oxidation of the Si-Si bond in the silicon cluster model SiH2(OH)-Si(OH)3 by H2O2 in aqueous solution, 3 additional explicit water molecules, 1 M etchant, stepwise oxidation, alternative to the lowest pathway found
functional: PBE0-D3(BJ)/SMD//B3LYP-D4
remark: this method missed its lab check
Gibbs energy barrier at 25 °C (largest rise from the reactants or any minimum reached first): 74.7 kJ/mol